First-principles data

ZnAlSbTe (space group R3m) / AFQMC / E_coh per atom 2.965 eV/atom
AlAsO4 (space group Cmmm) / AFQMC / E_coh per atom 5.181 eV/atom
NaLi2F3 (space group Immm) / AFQMC / E_coh per atom 4.280 eV/atom
H3OI (space group R3m) / AFQMC / E_coh per atom 2.930 eV/atom
SrIn2S4 (space group I422) / AFQMC / E_coh per atom 3.935 eV/atom
BaO (space group P6_3/mmc) / AFQMC / E_coh per atom 5.019 eV/atom; vs measured: BaO (Fm-3m): cohesive energy = 983 kJ/mol, or 5.09 eV per atom (298 K, standard enthalpy of atomisation)
SnSH2 (space group Cm) / AFQMC / E_coh per atom 2.960 eV/atom
NaF (space group I4/mmm) / AFQMC / E_coh per atom 3.889 eV/atom; vs measured: NaF (Fm-3m): cohesive energy = 761 kJ/mol, or 3.94 eV per atom (heats of formation)